Calculated properties

Mg3ZnO4(110) in P4/mmm, d_slab = 4.2 Å by DFT-r2SCAN => computed band gap 2.90 eV
In in I-43d, (001) surface, 5.6 Å film by DFT (LDA) => computed band gap 0.00 eV [observed: bulk In (phase not stated): band gap = 0 eV (a metal, no gap)]
Hf2Au in I4/mmm, (110) surface, 9.1 Å film by DFT-PBEsol => computed band gap 0.00 eV
ZnNi2O4 in Fd-3m by WC => computed band gap 0.00 eV